First-principles data

| Formula | Symmetry | System | Functional | Remark | ²⁷Al isotropic hyperfine coupling constant [MHz] | Axial part b of the aluminum-27 hyperfine interaction (A∥ = A_iso + 2b) [MHz] |
|---|---|---|---|---|---|---|
| wurtzite AlN | P63mc | Li on Al's site next to Mg on Al's site, charge 0, spin 3/2, about Cs symmetry, nucleus: Al with 4 N at 1.87 to 1.89 Å, 3.74 Å from the atom with the most spin, mean of 2 alike | r²SCAN on HSE06 geometries | the isotropic part lacks core polarization | -8.68 | 0.29 |